Simulation summary

monoclinic HfO$_{2}$, Zr-on-Hf substitution (Zr$_{Hf}$), total spin moment of 0 μB in the 0 charge state and 1 μB in the -1 charge state / DD-r²SCAN (remark: from an extrapolated curve; such values missed their lab check) / lattice relaxation energy in charge state -1, starting from the relaxed structure of charge state 0 0.81 eV / dimensionless Huang–Rhys coupling constant S for the defect relaxing in charge state -1 from its charge 0 geometry 17